O vacancy with added H near the amorphous Hf₀.₅Zr₀.₅O₂/amorphous SiO₂ interface, 1.2 Å into the amorphous Hf0.5Zr0.5O2 from interface 1 by HISS (remark: one site in one model; shallow levels aren't counted; the passivant doesn't stay bonded at the defect; includes a wider rearrangement of the stack) -> stable charge with the Fermi level at the VBM of amorphous Hf0.5Zr0.5O2 3 e, stable charge with the Fermi level at the CBM of amorphous Hf0.5Zr0.5O2 1 e